At the vdW-DF3-opt1 level, a neutral B interstitial in Ba2CuN2 [I4/mmm] (25-atom cell, from the pure elements) (remark: doubtful: it includes the strain energy of another functional's geometry) shows a ΔEf of -2.50 eV. According to DFT (r2SCAN), Al-site In in Y₄AlS₃ [Cmmm] (1/4 substitution) has a lattice constant a of 8.185 angstrom, a length of lattice vector b of 11.43 angstrom, a cell parameter along the c axis of 3.912 angstrom, a doped-site bond distance d_avg, averaged over the 6 nearest neighbours of 2.928 angstrom and a change in cell volume per atom of 0.719 %. At the optB88-vdW level, a neutral Ca vacancy (13-fold site) in Ca₃Mg₂Ag [P4/mmm] (24-atom simulation cell, with respect to the elemental phases) shows a ΔEf of 1.02 eV. According to DFT (r2SCAN), a (110) slab of Co₄AgAl₅ [P4/mmm] (8.0 Å thin film) has a work function of 4.83 eV. At the DFT (r2SCAN) level, CuAu₅Ag₂In₆Sn₂ [Fmm2] shows a density of 10.90 g/cm^3, an average distance from each atom to its closest neighbor of 2.769 angstrom, a lattice constant a of 7.291 angstrom, a length of lattice vector b of 8.757 angstrom, a cell parameter along the c axis of 20.90 angstrom and an avg. distance from Au to its 9 NNs of 2.939 angstrom. According to DFT (r2SCAN), a neutral N vacancy (next to 1 Ga and 3 In) in In₄GaAlN₆ [P3] (36-atom host supercell) has a mean radial shift ⟨Δr⟩ of the defect's first neighbours (negative if inward) of -0.055 angstrom and a maximum host-atom displacement of 0.203 angstrom. According to SG4, a (100) slab of Au₂Cu₂Sn [P4/mbm] (10.4 Å thin film) has a theoretical VBM–CBM gap of 0.00 eV. According to PET-OMat-S (machine-learned potential), a neutral Hf vacancy in Hf₂ZrPd₉ [P4/mmm] (24-atom simulation cell, with respect to the elemental phases) has a ΔEf of 3.73 eV. According to DFT (r2SCAN), a (010) slab of PtNiCu₂Al₆ [Cm] (6.2 Å thin film) has an average distance from each atom to its closest neighbor of 2.436 angstrom, a film thickness (nucleus to nucleus) of 4.320 angstrom and a minimum nearest-neighbour distance of 2.348 angstrom. According to DFT (PBEsol), a neutral Ni-on-Se antisite in a sheet of Ni5SiSe2 (32-atom cell) (remark: doubtful: the moment doesn't fit the electron count, so bands are partly filled on this k-mesh) has a total magnetization of the cell of 0.961 μB and a largest local magnetic moment (spin contribution) of 0.668 μB. At the r2SCAN+rVV10+SOC level, Zr₂V₃Mn [R3̄m] shows a DOS within ~0.4 eV of EF of 1.020 states/eV per atom. According to OFR2, Cu-site Sn in copper(II) oxide (CuO) [P4₂/mmc] (1/16 substitution) has a DOS within ~0.4 eV of EF of 0.571 states/eV per atom.